Simulation summary

r²SCANh predicts that Al₂Ag₂TeS₃ (C2) has a V/N of 23.3 Å^3/atom.
r²SCAN predicts that a dilute Hg solute in Y4Si3 (I-43d) has a ΔH_sol(Hg on Si site) of -0.09 eV, a solution energy of Hg on the Si site at saturation of 0.65 eV and a relaxation volume of Hg on the Si site of 5.9 Å³.
G0W0@r²SCAN gives bismuth scandium oxide (BiScO₄) (P1̄) a calculated Eg (G0W0) of 2.29 eV.
r²SCAN predicts that indium titanium nitride (InTi₄N₃) (P6₃/mmc) has an incompressibility of 203 GPa.
GGA-PBEsol predicts that thallium lanthanum oxide (TlLaO₃) (Pnma) has a V/N of 15.0 Å^3/atom.
r²SCAN predicts that CoB (cobalt monoboride) (Cmcm) has a ΔHf of -0.27 eV/atom.
r²SCAN+rVV10 predicts that Cu4Sn3Sb (P3m1) has a ΔHf of 0.03 eV/atom.
r²SCAN+U gives MnSc2O4 (Cmcm) a shear modulus G of 39 GPa and a modulus of elasticity of 108 GPa.
r²SCAN gives the (0001) surface of Nb-V-Mn-Be compound Nb₁₅VMn₁₅Be (R3m) (no spin) an E_surf of 3.01 J m⁻².
r²SCAN predicts that Ba₃Nb₂O₉(201̄) (Cm) (remark: perhaps lowered by a distortion) has an E_surf of 0.61 J m⁻².
r²SCAN predicts that the (211) surface of MnSi₂ (manganese disilicide) (I4/mmm) has an E_vac − EF of 4.62 eV.
GGA-PBEsol gives magnesium tantalum oxide (Mg₅Ta₄O₁₅) (P1) a V/N of 10.9 Å^3/atom.
r²SCAN+rVV10 gives the (10-17) surface of CaLa4O2N3 (R-3m) an E_vac − EF of 2.15 eV.
r²SCAN gives potassium niobium oxide (KNb₈O₁₄) (P6₃/mmc) a net spin moment of 0.00 μB/atom.
r²SCAN+rVV10 predicts that Fe (Im-3m) (no spin) has a density of 9.21 g/cm^3, a cohesive energy Ec of 3.89 eV/atom and an electronic DOS g(EF) of 2.616 per eV per atom. Measurements on Fe (bcc, Im-3m) find a cohesive energy of 99.5 kcal/mol (heat of sublimation). Measurements on Fe (α, bcc, Im-3m) find a density of 7.87 g/cm³ (298 K).
r²SCAN gives the Ru-Pt compound RuPt (P4/nmm) a calculated VBM–CBM gap of 0.00 eV.